DFT results

compound, space group, case, functional, theoretical gap between the highest occupied and lowest unoccupied levels [eV]
Sn2SSe, R-3m, "neutral Sn vacancy (next to 6 Se), 32-atom cell", SCAN, 0.000